DFT results

## MgScNiCu(110) slab [F-43m, no. 216], 8.8 Å film
r²SCAN+rVV10 results
surface formation energy: 1.51 J m⁻²

## LaSe2(100) slab [Immm, no. 71], 4.3 Å film
r2SCAN results
VBM depth below vacuum: 5.21 eV

## CmCl3(0001) slab [P6_3/m, no. 176], 10.3 Å film
HSE06 results
remark: doubtful: it includes the strain energy of another functional's geometry
surface formation energy: 0.32 J m⁻²

## zircon-type ScVO4(110) slab, 7.2 Å film
PBEsol results
E_vac − E_CBM: 5.24 eV

## Sc2CrH6 [Fm-3m], V substituting for Cr, 1 in 4
PBEsol results
substitution energy: 1.00 eV

## TiIn7As5Sb3 [Cm, no. 8], close pair
HISS results
remark: doubtful: it includes the strain energy of another functional's geometry
pair interaction energy (negative = attractive): 0.117 eV

## ScZrCoSi2(010) slab [C2/m, no. 12], 7.7 Å film
PBEsol results
surface formation energy: 2.47 J m⁻²

## Ti3Pt2NiSi3 [P3m1, no. 156], Co_Pt (site 1 of 2), 1 in 8
HSE06 results
calculated max. energy gap near EF: 1.226 eV
calculated E_gap (HOMO-LUMO): 0.000 eV

## TiTa2Fe3 [P4/mmm, no. 123], neutral v_Fe (14-fold site), 24-atom cell, from the pure elements
r2SCAN results
remark: doubtful
ΔEf: 1.81 eV

## SrSnO3(110) slab [Cmcm, no. 63], 12.2 Å film
HSE06 results
average nearest-neighbor distance: 2.117 Å
film thickness (nucleus to nucleus): 11.77 Å
separation of the closest pair of atoms: 1.944 Å

## Sc5In3C4S4 [Cm, no. 8]
r2SCAN results
ΔEf: -0.88 eV atom⁻¹

## YGaI4 [C2/m, no. 12], freestanding sheet, 1 layer
LDA results
E_vac − E_CBM: 4.27 eV